DFT results

According to LDA, Y2GeBr2 (R-3m, #166) has a lowest optical phonon at the zone centre (negative if imaginary) of 79.49 cm⁻¹. According to PET-OMat-S (machine-learned potential), Ta2WV2C5 (P3m1, #156) has a lowest optical phonon at the zone centre (negative if imaginary) of 67.47 cm⁻¹. At the r2SCAN+D3(BJ) level, Na2CsNbO4 (I-42m, #121) shows a lowest optical phonon at the zone centre (negative if imaginary) of 91.81 cm⁻¹, a mean electronic relative permittivity of 2.865, a long-wavelength refractive index (mean over directions) of 1.693 and a birefringence (extraordinary less ordinary index) of 0.018. At the PBEsol level, PdSnSb2 (Cmmm, #65) shows a lowest optical phonon at the zone centre (negative if imaginary) of 58.58 cm⁻¹. At the vdW-DF2 level, BaSrSi (F-43m, #216) shows a lowest optical phonon at the zone centre (negative if imaginary) of 94.83 cm⁻¹. According to rVV10, ordered TaSnS3.5Se0.5 (P3m1, #156) (+1.5% strain along the [11-20] axis, no transverse cell relaxation) has a lowest optical phonon at the zone centre (negative if imaginary) of 17.09 cm⁻¹. At the PBEsol level, Hg3Zn4Se7 (I-4m2, #119) shows a lowest optical phonon at the zone centre (negative if imaginary) of 21.41 cm⁻¹, a mean lattice thermal conductivity at 300 K of 2.200 W/(m K), a lattice thermal conductivity across the c axis at 300 K of 2.636 W/(m K) and a mean lattice thermal conductivity at 300 K with a single isotope of each element of 2.223 W/(m K). According to r2SCAN, NaLi2AgI4 (I-42m) (-4.5% uniaxial strain along [110]) has a lowest optical phonon at the zone centre (negative if imaginary) of 31.35 cm⁻¹, a mean electronic relative permittivity of 3.221 and a long-wavelength refractive index (mean over directions) of 1.795. According to rVV10, ordered TiMoS2.5Se1.5 (P3m1, #156) (strained +2.25% in shear between [11-20] and [1-100]) has a lowest optical phonon at the zone centre (negative if imaginary) of 14.10 cm⁻¹. According to PET-OMAD-S (machine-learned potential), CdPbSb2 (I-42d) has a lowest optical phonon at the zone centre (negative if imaginary) of 28.89 cm⁻¹. At the r2SCAN level, BaLaF5 (C2/c, #15) shows a lowest optical phonon at the zone centre (negative if imaginary) of 24.18 cm⁻¹. At the PBEsol level, ordered Zr0.5Ti0.5CuSi2 (P4mm, #99) shows a lowest optical phonon at the zone centre (negative if imaginary) of 144.2 cm⁻¹, a resistivity from phonons at 300 K (in the basal plane) of 25.83 μΩ cm, a resistivity from phonons at 300 K (along c) of 37.07 μΩ cm, an electron-phonon coupling constant λ of 0.354 and an electrons' mean free path at 300 K of 6.360 nm. At the r2SCAN level, Mg5Y (Cmmm, #65) (strained +3.6% in shear between [001] and [100]) shows a lowest optical phonon at the zone centre (negative if imaginary) of 137.5 cm⁻¹. According to HSE06, NbIr3 (Pm-3m) (+1% uniaxial strain along [111]) has a lowest optical phonon at the zone centre (negative if imaginary) of 139.3 cm⁻¹. At the HSE06 level, FeAl (Imma, #74) (at 4 gigapascals) (remark: doubtful: the cells may differ in a second way, such as a distortion that only some of them made, so their differences needn't come from the stated change) shows a lowest optical phonon at the zone centre (negative if imaginary) of 126.9 cm⁻¹. According to Stillinger-Weber (force field), HgCd2S2Te (P3m1, #156) has a lowest optical phonon at the zone centre (negative if imaginary) of 27.55 cm⁻¹.